Q: What does HSE06 give for the neutral point defect V$_\text{Sn}$ in cubic HfRhPdSn (F$\bar{4}$3m, #216) (32-atom simulation cell)?
A: The mean density of states in a window of roughly ±0.4 eV centred on E$_F$ is 0.406 states/eV per atom.

Q: What does r²SCAN-L give for rhombohedral Nb$_7$Pt (R$\bar{3}$m, #166)?
A: The mean density of states in a window of roughly ±0.4 eV centred on E$_F$ is 0.844 states/eV per atom.

Q: What does LDA give for rhombohedral Ti$_2$SbS (R3m, #160)?
A: The mean density of states in a window of roughly ±0.4 eV centred on E$_F$ is 0.716 states/eV per atom.

Q: What does HSE12s give for Ca3ZnN (Pm-3m)?
A: The mean density of states in a window of roughly ±0.4 eV centred on E$_F$ is 0.502 states/eV per atom, the Voigt–Reuss–Hill shear modulus is 35.31 GPa, the polycrystalline Young's modulus (Hill) is 85.69 GPa, the C$_{11}$ is 93.10 GPa, the C$_{12}$ is 28.21 GPa and the C$_{44}$ is 37.36 GPa.

Task: estimate the BEEF-vdW result for the neutral point defect V$_\text{Mo}$ (site 2 of 4) in monoclinic Mo$_7$Ag (C2/m, #12) (32-atom simulation cell).
Answer: mean density of states in a window of roughly ±0.4 eV centred on E$_F$ 0.788 states/eV per atom

Q: What does PBEsol give for the neutral point defect La$_\text{i}$ in tetragonal La$_2$Ta$_2$O$_5$Se$_2$ (I4/mmm, #139) (33-atom simulation cell) (remark: doubtful: the average over energy may be far from the value at the Fermi level itself, and can even change the other way)?
A: The mean density of states in a window of roughly ±0.4 eV centred on E$_F$ is 0.366 states/eV per atom.

Task: estimate the HSE06 result for Y8CTe3S3 (R-3m).
Answer: mean density of states in a window of roughly ±0.4 eV centred on E$_F$ 0.370 states/eV per atom

Q: What does r²SCAN+SOC give for the neutral point defect Hf$_\text{Pt}$ (site 3 of 4) in tetragonal Hf$_2$Pt$_9$Bi (P4/mmm, #123) (24-atom simulation cell)?
A: The mean density of states in a window of roughly ±0.4 eV centred on E$_F$ is 0.471 states/eV per atom.

Q: What does AM05 give for the point defect Bi$_\text{Sn}$ in orthorhombic La$_5$Ir$_2$Sn (Fmmm, #69) (1 out of 4)?
A: The mean density of states in a window of roughly ±0.4 eV centred on E$_F$ is 0.982 states/eV per atom.

Task: estimate the optPBE-vdW result for tetragonal TiZrCN (P4mm, #99).
Answer: mean density of states in a window of roughly ±0.4 eV centred on E$_F$ 0.277 states/eV per atom

Task: estimate the r²SCAN+SOC result for Ti5Ge3 (P63/mcm).
Answer: mean density of states in a window of roughly ±0.4 eV centred on E$_F$ 0.672 states/eV per atom

Task: estimate the MVS result for CePt2 (Fd-3m).
Answer: mean density of states in a window of roughly ±0.4 eV centred on E$_F$ 0.940 states/eV per atom, spin polarisation near the Fermi level 46.04 % and maximum local spin moment 1.073 μ_B

Q: What does r²SCAN give for the neutral point defect B$_\text{i}$ in tetragonal MnPd$_{14}$Ag (P4/mmm, #123) (32-atom simulation cell)?
A: The mean density of states in a window of roughly ±0.4 eV centred on E$_F$ is 1.008 states/eV per atom, the spin polarisation near the Fermi level is -13.14 % and the maximum local spin moment is 4.285 μ_B.

Task: estimate the PBEsol result for the point defect Ru$_\text{Fe}$ in orthorhombic SrFe$_2$In$_3$ (Cmcm, #63) (1 out of 8) (remark: not the ground state).
Answer: mean density of states in a window of roughly ±0.4 eV centred on E$_F$ 0.838 states/eV per atom, spin polarisation near the Fermi level -40.64 %, M$_{tot}$ per cell 14.92 μ_B and maximum local spin moment 2.310 μ_B

Q: What does HSE06 give for orthorhombic Y$_3$WO$_7$ (C222$_1$, #20)?
A: The mean density of states in a window of roughly ±0.4 eV centred on E$_F$ is 0.166 states/eV per atom.

Task: estimate the r²SCAN+rVV10 result for the point defect Co$_\text{V}$ (next to 6 N) in trigonal Zr$_4$V$_2$C$_3$N$_3$ (P3m1, #156) (1 out of 6).
Answer: mean density of states in a window of roughly ±0.4 eV centred on E$_F$ 0.300 states/eV per atom, spin polarisation near the Fermi level 12.25 % and maximum local spin moment 2.019 μ_B